First-principles data

* copper (111) (clean starting surface, added sulfur coverage 18.2 nm⁻²), recoil ejection of S from the surface, outermost surface S, 3-fold coordinated to Cu, kicked straight out along the normal, lateral cell area 0.66 nm², 0 K: r²SCAN (remark: this method missed its lab check on differences between elements' cohesive energies) frozen-geometry removal energy E_rem of neutral S 4.68 eV
* fluorinated monoclinic HfO2(-111), with 18.3 F per nm², recoil ejection of HfF from the surface, kick along the outward normal to the group HfF as a whole, which has 3 Hf-O and 4 Hf-F bonds to the surface and whose Hf lies 1.78 Å below the highest atom, 1.31 nm² cell at 0 K: r²SCAN (remark: not checked against measurements) rigid separation energy of neutral HfF from the surface (no atoms relaxed) 20.27 eV
* hydrogen-terminated silicon (110) surface (one H per topmost atom) after replacing 7.2 hydrogen atoms per square nanometer with fluorine, recoil ejection of F from the surface, primary knock-on atom F, 0.03 Å deeper than the outermost atom, 1 F–Si bond to the slab, directed along the normal toward vacuum, 1.25 nm² cell, 0 K: r²SCAN (remark: this method missed its lab check on differences between elements' cohesive energies) frozen-geometry removal energy E_rem of neutral F 5.66 eV
* aluminum (110) (clean starting surface, added oxygen coverage 2.2 nm⁻²), recoil ejection of Al from the surface, 0 K, 0.90 nm² cell, Al kicked outward along the normal, 6 Al-Al and 2 Al-O bonds to the surface, 1.29 Å below the topmost atom: r2SCAN+rVV10 on r2SCAN geometries (remark: the same calculation in r2SCAN missed its lab check on differences between elements' cohesive energies) frozen-geometry removal energy E_rem of neutral Al 5.56 eV
* molybdenum (110) (clean starting surface, added hydrogen coverage 21.5 nm⁻²), recoil ejection of MoH from the surface, MoH incl. shared ligands, outward surface-normal kick, 10 Mo-Mo, 3 Mo-H, 1 H-Mo surface bonds, Mo 1.17 Å below the top atom, 0.84 nm² cell, 0 K: RPBE on r2SCAN geometries (remark: the same calculation in r2SCAN missed its lab check on differences between elements' cohesive energies) rigid separation energy of neutral MoH from the surface (no atoms relaxed) 8.42 eV